We ran HSE06@PBE on a neutral Si-on-Sn antisite in SnSi2O6 in C2 (36-atom cell) and found that its theoretical widest DOS gap near the Fermi level E_F is 5.196 eV and its theoretical energy gap between occupied and unoccupied states is 5.196 eV.

When B2NP in P3m1, #156 is calculated with GFN1-xTB (tight binding), the theoretical widest DOS gap near the Fermi level E_F is 1.178 eV and the theoretical energy gap between occupied and unoccupied states is 1.178 eV.

We ran DFT-LDA on a N dopant on an O site in Ca4P2O in Fmmm, #69 (at a (110) biaxial strain of +1.5% (ordered structure's axes), site fraction 1/5) and found that its theoretical widest DOS gap near the Fermi level E_F is 1.095 eV and its theoretical energy gap between occupied and unoccupied states is 0.000 eV.

We ran HSE06@PBE on a neutral O vacancy (site 2 of 4) in TaNbO5 in Cm, #8 (28-atom supercell) and found that its theoretical widest DOS gap near the Fermi level E_F is 2.971 eV.